Simulation summary

formula, space group, case, method, cleavage energy [J m-2]
Mg1 Mn2 O8, P3̄m1, "nanosheet, 2-layer", r2SCAN+D3(BJ), 0.33